Formula	Case	Theory	Remark	Quadrupole coupling C_Q of ¹⁷O [MHz]	Field-gradient asymmetry η
underdense amorphous InGaZnO$_4$ of density 5.53 g/cm³	O atom (bonded to 1 In, 2 Ga and 1 Zn; 3.41 Å from the defect) at interstitial H (charge +1; as a hydroxyl; nearest metals Zn at 2.5 Å, In at 2.6 Å, Zn at 2.6 Å, Ga at 2.7 Å and Zn at 2.9 Å)	r²SCAN	such values missed their lab check; a learned potential made the glass; the structure isn't a minimum in HSE06; includes a lasting rearrangement of the glass	2.07	0.27